[phonons alone in r2SCAN, at 300 K] Mg2TiN2 (space group No. 164): mean free path of conduction electrons at 300 K with the r2SCAN meta-GGA = 13.1 nm
[phonons alone in r2SCAN, at 300 K] Sc2BiSe (space group No. 194): mean free path of conduction electrons at 300 K with the r2SCAN meta-GGA = 3.9 nm
[phonons alone in r2SCAN, at 300 K] ScCuAl4 (space group P4/mmm): mean free path of conduction electrons at 300 K with the r2SCAN meta-GGA = 17.6 nm
[phonons alone in r2SCAN, at 300 K] SrC6F (space group No. 194): mean free path of conduction electrons at 300 K with the r2SCAN meta-GGA = 19.8 nm
[phonons alone in r2SCAN, at 300 K] LuCo2Si2 (space group No. 129): mean free path of conduction electrons at 300 K with the r2SCAN meta-GGA = 2.7 nm
[phonons alone in r2SCAN, at 300 K] CaZn2Al2Ge2 (space group No. 164): mean free path of conduction electrons at 300 K with the r2SCAN meta-GGA = 18.9 nm
[phonons alone in r2SCAN, at 300 K] CaPt2AuB (space group No. 107): mean free path of conduction electrons at 300 K with the r2SCAN meta-GGA = 19.7 nm
[phonons alone in r2SCAN, at 300 K] Sc2O (space group No. 141): mean free path of conduction electrons at 300 K with the r2SCAN meta-GGA = 5.2 nm
[phonons alone in r2SCAN, at 300 K] MgNiGe (space group P4/nmm): mean free path of conduction electrons at 300 K with the r2SCAN meta-GGA = 6.0 nm
[phonons alone in r2SCAN, at 300 K] Ti2NbB6 (space group No. 191): mean free path of conduction electrons at 300 K with the r2SCAN meta-GGA = 18.7 nm
[phonons alone in r2SCAN, at 300 K] V2NH (space group No. 164): mean free path of conduction electrons at 300 K with the r2SCAN meta-GGA = 2.7 nm
[phonons alone in r2SCAN, at 300 K] WOs3B8 (space group No. 194): mean free path of conduction electrons at 300 K with the r2SCAN meta-GGA = 16.1 nm
[phonons alone in r2SCAN, at 300 K] Ti2NbSi (space group Cmcm): mean free path of conduction electrons at 300 K with the r2SCAN meta-GGA = 4.2 nm
[phonons alone in r2SCAN, at 300 K] SmNiB3C (space group No. 121): mean free path of conduction electrons at 300 K with the r2SCAN meta-GGA = 5.0 nm
[phonons alone in r2SCAN, at 300 K] HfZnGa2 (space group No. 139): mean free path of conduction electrons at 300 K with the r2SCAN meta-GGA = 9.5 nm
[phonons alone in r2SCAN, at 300 K] Zr2BeBN (space group No. 160): mean free path of conduction electrons at 300 K with the r2SCAN meta-GGA = 21.5 nm